crystal	space group	method	computed band gap [eV]
La6Rh3Pt	P2_1/m, monoclinic	DFT-r2SCAN	0.0
Tl2Hg2PdCl8	C2/m, monoclinic	DFT-HSE06	2.9
LiSr3Os2O9	P-3m1, trigonal	DFT-HSE06	0.0
Pb2ZnCoO6	R3, rhombohedral	DFT-HSE06	0.3
Zr3RhPdAuZn3	P-6, hexagonal	DFT-r2SCAN	0.0
NaLiMnTe2	P3m1	DFT-HSE06	2.6
LaPdSi	P2_1/c, monoclinic	DFT-r2SCAN	0.0
BaMgTaN3	Cmcm, orthorhombic	GW (G₀W₀@r2SCAN)	2.8